We ran PBEsol on the (100) surface of YAgS2 (space group C2) (13.3 Å film) and found that its calculated band gap is 1.46 eV.

When a neutral sulfur vacancy (VS) (site 2 of 8) in Mg$_2$HgZn$_5$S$_8$ (space group P3m1) (64-atom supercell, elemental reference states) is calculated with MACE-MPA-0 (machine-learned potential), the ΔE$_f$ is 2.15 eV.

When a neutral bromine-on-lead antisite (BrPb) in BaPbHgO$_2$Br$_2$ (space group Cm) (28-atom supercell, elemental reference states) is calculated with AM05 (remark: doubtful: it includes the strain energy of another functional's geometry), the ΔE$_f$ is 3.85 eV.

When a neutral niobium vacancy (VNb) (site 1 of 3) in Nb$_3$Mo$_3$Al$_2$C$_4$ (space group P3m1) (supercell of 48 atoms) is calculated with r2SCAN-L (remark: doubtful: the cells may differ in a second way, such as a distortion that only some of them made, so their differences needn't come from the stated change), the electronic density of states near the Fermi level (within about 0.4 eV) is 0.483 states/eV per atom.

When the (010) facet of Rb$_2$HOBr (space group P2$_1$/m) (8.8 Å slab) is calculated with r2SCAN+rVV10, the EA is 1.08 eV.

When a neutral beryllium vacancy (VBe) in beryllia (space group P6$_3$/m) (supercell of 36 atoms) is calculated with HSE06, the calculated largest spacing between adjacent energy levels near the Fermi level is 5.891 eV, the calculated energy of the lowest unoccupied state relative to the highest occupied state is 0.257 eV, the total spin magnetic moment of the cell is 2 μ_B and the largest atomic spin magnetic moment is 0.579 μ_B. Measurements on undoped BeO (P63mc) find a band gap of 10.6 eV.

When a neutral platinum-on-nickel antisite in CoNiPtSi3 (space group R3m, no. 160) (simulation box of 24 atoms) is calculated with r2SCAN, the electronic density of states near the Fermi level (within about 0.4 eV) is 0.452 states/eV per atom.

When a neutral xenon interstitial defect (Xe$_{i}$) in BaCo$_2$Ga$_9$ (space group P6/mmm) (24-atom supercell, elemental reference states) is calculated with SevenNet-l3i5 (machine-learned potential), the ΔE$_f$ is 5.14 eV.

We ran rev-vdW-DF2 on NbW$_3$Mo$_2$ (space group Imma) and found that its electronic density of states near the Fermi level (within about 0.4 eV) is 0.484 states/eV per atom.

When a copper atom occupying a mercury lattice site (CuHg) in hexagonal mercury(II) oxide (1 of 12 replaced) is calculated with PBEsol+SOC, the total spin magnetic moment of the cell is 1.001 μ_B, the largest atomic spin magnetic moment is 0.527 μ_B and the largest absolute orbital contribution to an atom's magnetic moment is 0.107 μ_B.

We ran HSE06 on SrNi$_4$Ga$_2$ (space group I4/mcm) and found that its electronic density of states near the Fermi level (within about 0.4 eV) is 0.479 states/eV per atom.

When the (11-20) surface of PrAlH6 (space group R-3m) (9.4 Å film) is calculated with r2SCAN (remark: doubtful: it includes the strain energy of another functional's geometry), the surface energy is 0.48 J m⁻².

We ran r2SCAN on BaGaAl (space group P$\bar{6}$m2) and found that its cell parameter a is 4.472 Å, its c lattice constant is 5.201 Å, its volumetric mass density is 4.315 g/cm3, its mean NN distance is 2.943 Å and its minimum nearest-neighbour distance is 2.582 Å.

When a neutral In-on-Ga antisite (site 1 of 2) in In2GaAs3 (space group Pm) (24-atom cell, from the pure elements) is calculated with PBEsol, the ΔE$_f$ is 0.22 eV.

We ran r2SCAN on a (110) film of BaCd (about 9 Å thick, with Y for the outermost Ba) and found that its electronic density of states near the Fermi level (within about 0.2 eV) is 1.004 states/eV per atom.

We ran LDA on the (010) facet of HfNiGe (space group Pnma) (3.8 Å slab) and found that its electronic density of states near the Fermi level (within about 0.2 eV) is 0.634 states/eV per atom.

When a titanium atom occupying a bismuth lattice site (TiBi) (site 1 of 2) in Bi$_3$Se$_4$ (space group R$\bar{3}$m) (1 of 12 replaced) is calculated with optPBE-vdW (remark: doubtful: it includes the strain energy of another functional's geometry), the substitution energy E$_{sub}$ is -0.75 eV.

We ran MS-PBEl on the (101) facet of Mg$_8$Bi (space group I4/mmm) (12.1 Å slab) and found that its electronic density of states near the Fermi level (within about 0.2 eV) is 0.482 states/eV per atom.

We ran PBEsol on a neutral scandium-on-titanium antisite (ScTi) in ScTiMn$_4$ (space group F$\bar{4}$3m) (24-atom supercell, elemental reference states) and found that its ΔE$_f$ is 0.43 eV.

We ran r2SCAN on Ca$_2$Ti$_2$SnO$_8$ (space group C2/m) and found that its heat of formation is -3.08 eV atom⁻¹.

When antimony oxysulfide (space group Cmc2$_1$) is calculated with HSE06, the calculated band gap is 1.01 eV.

When Ga$_2$AlP$_3$ (space group Cc) is calculated with GW (G0W0@PBEsol), the calculated band gap is 2.14 eV.

We ran PBEsol on a silicon atom occupying a carbon lattice site (SiC) in HfW$_2$C$_2$ (space group R$\bar{3}$m) (1 of 14 replaced) and found that its substitution energy E$_{sub}$ is 2.68 eV.

When CdHgZn$_6$TeSe$_7$ (space group Cm) is calculated with r2SCAN, the conduction-band effective mass is 0.10 m0.